crystal & symmetry & theory & computed widest gap near the Fermi level [eV] & computed gap between filled and empty levels [eV] & lab value \\
\hline
t-Se & - & TASK & 1.362 & 1.362 & band gap 1.8 eV (0 K) \\
PdSnS & P213 & DFT (r2SCAN) & 0.217 & 0.217 & - \\